DFT results

At the r2SCAN on HSE06 geometries level, V$_\text{Zn}$–Ag$_\text{Zn}$ in ZnO (charge +1, spin 1, about C1 symmetry, nucleus: O with 3 Zn at 1.96 to 2.00 Å and 1 Ag at 2.25 Å, 6.22 Å from the atom with the most spin) (remark: the ground state is unsure; in a test radical the isotropic part was over 25% off the all-electron value) shows a ¹⁷O A$_{iso}$ of 1.55 MHz and a ¹⁷O dipolar hyperfine coupling T (A∥ = a$_{iso}$ + 2T) of 1.18 MHz.